Within DFT (r2SCAN), FrSeO2F [P2_1/m, No. 11] (remark: doubtful: the cell isn't fully relaxed) is found to have a cell volume per atom of 24.2 Å^3/atom. Ti3Ru4Zn [R-3m, No. 166] was studied in PET-MAD-S 1.6 (machine-learned potential), where its GH equals 81.45 GPa, its aggregate Young's modulus Y (VRH) equals 212.2 GPa, its c11 equals 279.7 GPa, its c12 equals 121.8 GPa, its c13 equals 135.6 GPa and its c33 equals 265.6 GPa. Within PBEsol+DMFT, Rb2Cu2TiS4 [P4_2/mcm, No. 132] is found to have a largest paramagnetic-state d-shell local moment at long times of 0.000 μ_B and a highest instantaneous on-site magnetic moment of the d electrons of 1.475 μ_B. Within DFT (PBEsol), a neutral Fe vacancy (site 1 of 2) in YFe6Ga6 [Immm] (26-atom cell) is found to have an electronic DOS in a window of about ±0.4 eV centered on the Fermi energy of 0.650 states/eV per atom, a spin polarization near EF of -21.40 %, a net spin magnetisation per cell of 18.56 μ_B and a maximum site-projected spin moment of 1.915 μ_B. An ultrathin sheet of Zr2Sn3S3Se7 [Cm, No. 8] (1 layer) was studied in HSE06+D3(BJ), where its calculated band-gap energy equals 0.72 eV. ordered Ba0.5Sr0.5Au2(11-20) surface [P6/mmm, No. 191] (7.1 Å film) was studied in DFT (r2SCAN), where its electron work function equals 3.20 eV. Within r2SCAN+rVV10, Cs2NaMnH6(11-20) surface [P-3m1, No. 164] (9.3 Å film) is found to have a net magnetization of 0.20 μB per atom. Within DFT (LDA), the (110) surface of FeNiZn2 [P4/mmm] (7.4 Å film) is found to have a net magnetization of 0.59 μB per atom. Within DFT (PBEsol), an Ag dopant on an Ir site (site 1 of 3) in La2Ir4RhGe3 [C222, No. 21] (1 in 12) (remark: doubtful: it relaxed to a cell whose proportions differ from the given one's by over 8%) is found to have an electronic DOS in a window of about ±0.4 eV centered on the Fermi energy of 0.635 states/eV per atom. A neutral In-on-Ga antisite defect (site 5 of 5) in ordered In0.375Ga0.625P [Cm, No. 8] (48-atom cell, from the pure elements) was studied in DFT (r2SCAN), where its defect formation energy equals 0.24 eV. Li2ZnSiS4(100) surface [I-4, No. 82] (13.8 Å film) was studied in DFT (r2SCAN), where its γ_surf equals 0.62 J/m2. Within rev-vdW-DF2, TaWMo(100) surface [Fmm2, No. 42] (6.4 Å film) is found to have an electron work function of 4.24 eV. Hf3Al2(100) surface [P4_2/mnm, No. 136] (11.2 Å film) was studied in DFT (PBEsol), where its electron work function equals 3.82 eV. Rb2NaAs(11-20) surface [P6_3/mmc, No. 194] (10.8 Å film) was studied in r2SCAN+D4, where its ionization potential (IP) equals 2.59 eV. A (10-10) film of La2Pd6Al (about 10 Å thick (on the ordered crystal's own axes), with Ce for the outermost La) was studied in DFT (PBEsol) (remark: doubtful), where its electronic DOS in a window of about ±0.2 eV centered on the Fermi energy equals 1.405 states/eV per atom. Within DFT (r2SCAN), La2Pt4InSi3 [P-4m2, No. 115] is found to have an a-axis length of 4.339 angstrom and a cell length c of 10.26 angstrom. Hf3N(11-20) surface [P6_322, No. 182] (11.0 Å film) was studied in hybrid DFT (HSE06), where its electron work function equals 3.35 eV. Co3Zn(11-20) surface [R-3m, No. 166] (3.8 Å film) was studied in HISS, where its electron work function equals 3.99 eV. Within hybrid DFT (HSE06), a Cr dopant on a vanadium site (6-fold site) in HfNbV2O8 [Cm, No. 8] (1 in 6) is found to have a net spin magnetisation per cell of 10 μ_B and a maximum site-projected spin moment of 2.538 μ_B. Ca2Ir4Ga3Sn [P-4m2, No. 115] was studied in hybrid DFT (HSE06), where its electronic DOS in a window of about ±0.4 eV centered on the Fermi energy equals 0.320 states/eV per atom. ordered GaP0.5As0.5(010) surface [P2_1/m, No. 11] (13.7 Å film) was studied in DFT (PBEsol), where its CBM depth below vacuum equals 4.36 eV. An ultrathin sheet of InAsS3 was studied in DFT (r2SCAN), where its ionization potential (IP) equals 6.04 eV. Within DFT (r2SCAN), La3PAs2(001) surface [Immm, No. 71] (6.4 Å film) is found to have an electronic DOS in a window of about ±0.2 eV centered on the Fermi energy of 0.495 states/eV per atom. A Sn dopant on a Pb site in Ti6Pb2O [P-3m1, No. 164] (1 in 6) was studied in DFT (PBEsol), where its electronic DOS in a window of about ±0.4 eV centered on the Fermi energy equals 1.043 states/eV per atom. A slab model of the (11-20) surface of VTlF2 (about 10 Å thick (on the ordered crystal's own axes), with Ga for the outermost Tl) was studied in hybrid DFT (HSE06), where its net magnetization equals 0.75 μB per atom. Within PBEsol+U, a La dopant on a Gd site in M'-type gadolinium orthotantalate (1 in 4) is found to have a net spin magnetisation per cell of 21 μ_B and a maximum site-projected spin moment of 6.848 μ_B. Within hybrid DFT (HSE06), ordered In0.6Al0.4P(010) surface [Cm, No. 8] (8.1 Å film) is found to have a CBM depth below vacuum of 3.81 eV. Within PBEsol+DMFT, a neutral Pd-on-Zn antisite defect (next to 2 Fe, 8 Pd and 2 Zn) in FePd6Zn5 [C2/m, No. 12] (24-atom cell) is found to have a largest paramagnetic-state d-shell local moment at long times of 2.768 μ_B and a highest instantaneous on-site magnetic moment of the d electrons of 2.872 μ_B. Within SevenNet-l3i5 (machine-learned potential), La4B2O4N [Cm, No. 8] is found to have a GH of 46.04 GPa, an aggregate Young's modulus Y (VRH) of 121.8 GPa, a highest zone-center phonon frequency of the computed cell of 1185 cm^-1, a mixing enthalpy with respect to C2/m La4B2N5 and C2/m La4B2O5 of -34.09 meV per atom, a polycrystalline Poisson's ratio ν (Hill average) of 0.322 and a longitudinal wave speed cL in a polycrystal of 5.085 km/s. A Mn dopant on a Cd site (next to 3 S and 1 Te) in Cd3S2Te [Cm, No. 8] (1 in 15) was studied in AM05, where its calculated max. energy gap near EF equals 0.625 eV and its calculated energy separation between the highest filled and lowest empty states equals 0.625 eV. Within DFT (PBEsol), Co substituting for Ir (site 2 of 2) in V3MnIr4 [Cmmm] (1 in 16) (remark: doubtful) is found to have a substitutional energy of 0.57 eV. Within DFT (LDA), ScInO(10-11) surface [R-3m, No. 166] (11.8 Å film) is found to have a calculated band-gap energy of 0.00 eV.